DFT results

| Compound | System | Theory | Remark | Core-level Co 2p3/2 binding energy (from the Fermi level, calibrated to one measured line) [eV] |
|---|---|---|---|---|
| adsorbate-free Co (0001) facet | surface Co atom (bonded to 9 Co, and to O of the adsorbate; 0.2 Å above the adsorbate-free surface's top heavy atom) beside intact adsorbed iPrOH, surface concentration Γ = 1.19 nm⁻² | r2SCAN ΔSCF on r2SCAN+rVV10 geometries | its calibration, in a metal, may not carry over; about the mean of a spin-split line | 778.31 |
| bare CoSi2(111), ending in a Si-Co-Si trilayer | surface Co atom (bonded to 7 Si, and to C of the adsorbate; 0.5 Å below the adsorbate-free surface's top heavy atom) beside intact adsorbed CH2, coverage 0.91 per nm² | r2SCAN ΔSCF on r2SCAN+rVV10 geometries | its lab check passed, but had no case like this; its calibration, in a metal, may not carry over | 778.37 |